Computed values

SrZrO2 in R3m by DFT-PBEsol → formation enthalpy -2.50 eV per atom
yttrium scandium nitride YSc₄N₅ in R3̄m, silicon-on-nitrogen substitution (Si_N) (site 1 of 3), substitution level 1/15 by RPBE (remark: doubtful: it includes the strain energy of another functional's geometry) → ΔE_sub 6.28 eV
ordered GeS₀.₅Se₀.₅ in P2₁/m by DFT (LDA) (remark: doubtful: it includes the strain energy of another functional's geometry) → formation enthalpy -0.23 eV per atom
rubidium aluminum gallium oxide Rb₂AlGaO₄ in I4̄m2 by HSEsol → calculated band gap 4.62 eV
TaVZr2C2N2 in Pm by DFT-PBE → average DOS within approximately ±0.4 eV of the Fermi level 0.622 states/eV per atom, spin polarization ratio near the Fermi energy 3.38 %, maximum spin magnetic moment on a single atom 0.354 Bohr magnetons
ordered Ga₀.₂₅Al₀.₇₅Sb(112̄0) surface in R3m, slab thickness = 4.4 Å by PET-MAD-S 1.6+D3(BJ) (machine-learned potential) → specific surface energy 0.65 J m⁻²
β-beryllium monoxide(001) surface, slab thickness = 12.1 Å by DFT-PBEsol → nearest-neighbor distance averaged over all atoms 1.592 Å, height difference between the highest and lowest nuclei in the film 10.73 Å, shortest interatomic distance 1.557 Å
hafnium molybdenum nitride HfMoN₂ in P6̄m2 by DFT-r2SCAN → average DOS within approximately ±0.4 eV of the Fermi level 0.543 states/eV per atom
CSi₃(112̄0) surface in P3m1, slab thickness = 10.1 Å by DFT-r2SCAN → E_vac − E_F 4.67 eV
MoWS₂Se₂ in P3m1, neutral antisite tungsten on the molybdenum sublattice (W_Mo), 24-atom supercell, referenced to the pure elements by DFT-PBEsol (remark: doubtful: it includes the strain energy of another functional's geometry) → E_f 0.33 eV
WSBr in F4̄3m, rhenium-on-tungsten substitution (Re_W), substitution level 1/8 by DFT-HSE06 → calculated largest gap near E_F 1.157 eV, calculated occupied-unoccupied gap 0.000 eV
WSSe in P3m1, chlorine-on-sulfur substitution (Cl_S) (site 2 of 4), substitution level 1/12 by r2SCAN+D3(BJ) (remark: doubtful) → total spin moment m_s of the cell 0.998 Bohr magnetons